First-principles data

When diindium trioxide (#60) (+1.5% (010) biaxial strain) is calculated with PBEsol, the energy relative to the unstrained cell is 4.668 meV/atom and the mean in-plane stress, positive in tension is 3.956 GPa.
When NaAgAl<sub>2</sub>S<sub>4</sub> (#82) (+1% (001) biaxial strain) is calculated with N12, the energy relative to the unstrained cell is 0.541 meV/atom and the mean in-plane stress, positive in tension is 0.459 GPa.
We ran LAK on cubic ceric oxide (+1% (111) biaxial strain) and found that its energy relative to the unstrained cell is 1.433 meV/atom and its mean in-plane stress, positive in tension is 1.977 GPa.
When CaZr<sub>2</sub>TeO<sub>8</sub> (#65) (+3% biaxial strain in (001), no Poisson relaxation) is calculated with SevenNet-l3i5+D3(BJ) (machine-learned potential), the energy relative to the unstrained cell is 25.36 meV/atom and the mean in-plane stress, positive in tension is 9.676 GPa.
When CsNaOsO<sub>4</sub> (#82) (-0.5% (100) biaxial strain) is calculated with r²SCAN, the energy relative to the unstrained cell is 0.116 meV/atom and the mean in-plane stress, positive in tension is -0.159 GPa.
When ordered Sn<sub>0.125</sub>Ge<sub>0.625</sub>Si<sub>0.25</sub> (#35) (+4.5% biaxial strain in (001), no Poisson relaxation) is calculated with PET-OMat-S (machine-learned potential), the energy relative to the unstrained cell is 37.59 meV/atom and the mean in-plane stress, positive in tension is 4.953 GPa.
We ran r²SCAN on zinc monoselenide (-2% (110) biaxial strain) and found that its energy relative to the unstrained cell is 7.306 meV/atom and its mean in-plane stress, positive in tension is -2.536 GPa.
We ran SevenNet-l3i5 (machine-learned potential) on Rb<sub>2</sub>TeO<sub>2</sub>F<sub>4</sub> (#87) (uniaxial [001] strain of -0.8%) and found that its energy relative to the unstrained cell is 0.075 meV/atom and its uniaxial stress, positive in tension is -0.138 GPa.
When HgZn<sub>2</sub>Te<sub>3</sub> (#156) ([1-100]–[11-20] shear strain: +1.2%) is calculated with PET-OMAD-S (machine-learned potential), the energy relative to the unstrained cell is 0.259 meV/atom and the shear stress is 0.234 GPa.
When FrCsAt<sub>2</sub> (#123) (+1.6% (001) biaxial strain) is calculated with r²SCAN, the energy relative to the unstrained cell is 2.000 meV/atom and the mean in-plane stress, positive in tension is 0.364 GPa.
When aluminium antimonide (uniaxial [110] strain of +1%) is calculated with PBEsol+D3(BJ), the energy relative to the unstrained cell is 0.719 meV/atom and the uniaxial stress, positive in tension is 0.789 GPa.
We ran MACE-MPA-0 (machine-learned potential) on MgY<sub>4</sub>Se<sub>7</sub> (#8) (uniaxial [010] strain of +2%) and found that its energy relative to the unstrained cell is 2.977 meV/atom and its uniaxial stress, positive in tension is 1.854 GPa.
When Fr<sub>2</sub>AsCl<sub>5</sub> (#107) (+1.5% (001) biaxial strain) is calculated with PBEsol, the energy relative to the unstrained cell is 0.703 meV/atom and the mean in-plane stress, positive in tension is 0.197 GPa.
When Ag<sub>2</sub>HgGeSe<sub>2</sub>Te<sub>2</sub> (#42) (uniaxial [100] strain of +1.5%) is calculated with r²SCAN, the energy relative to the unstrained cell is 0.614 meV/atom and the uniaxial stress, positive in tension is 0.437 GPa.
When mercury monoxide (#154) (uniaxial [0001] strain of +2.4%) is calculated with HSE06+D3, the energy relative to the unstrained cell is 1.477 meV/atom and the uniaxial stress, positive in tension is 1.302 GPa.
We ran r²SCAN on PNO (#9) (+3% (001) biaxial strain) and found that its energy relative to the unstrained cell is 4.940 meV/atom and its mean in-plane stress, positive in tension is 2.490 GPa.
We ran MACE-MPA-0 (machine-learned potential) on Ca<sub>2</sub>Cu<sub>2</sub>AsSb (#187) (-2.4% (10-10) biaxial strain) and found that its energy relative to the unstrained cell is 8.725 meV/atom and its mean in-plane stress, positive in tension is -2.737 GPa.
We ran PBEsol+D3 on Al<sub>2</sub>BAs<sub>3</sub> (#44) (+1% biaxial strain in (100), no Poisson relaxation) and found that its energy relative to the unstrained cell is 2.698 meV/atom and its mean in-plane stress, positive in tension is 2.301 GPa.
When B2 MnPd (-2% (110) biaxial strain) is calculated with HISS (remark: not the ground state; doubtful), the energy relative to the unstrained cell is 5.383 meV/atom.
We ran HSE06 on InGa<sub>2</sub>BSb<sub>4</sub> (#6) (+3% biaxial strain in (001), no Poisson relaxation) and found that its energy relative to the unstrained cell is 19.43 meV/atom and its mean in-plane stress, positive in tension is 3.529 GPa.
We ran PET-OMat-S (machine-learned potential) on CaScLi<sub>2</sub>Ga<sub>2</sub> (#164) (+1.5% (0001) biaxial strain) and found that its energy relative to the unstrained cell is 2.968 meV/atom and its mean in-plane stress, positive in tension is 1.470 GPa.
We ran PBEsol on hafnium(IV) oxide (#29) (-3% [010] uniaxial strain, lateral dimensions fixed) and found that its energy relative to the unstrained cell is 13.18 meV/atom and its uniaxial stress, positive in tension is -12.38 GPa.
We ran MACE-MPA-0 (machine-learned potential) on FeCu<sub>2</sub>Ga<sub>4</sub> (#139) (-2% (100) biaxial strain) and found that its energy relative to the unstrained cell is 7.775 meV/atom and its mean in-plane stress, positive in tension is -4.499 GPa.
We ran MS-PBEl on TaNiGa (#216) (+2% (001) biaxial strain) and found that its energy relative to the unstrained cell is 11.96 meV/atom and its mean in-plane stress, positive in tension is 6.149 GPa.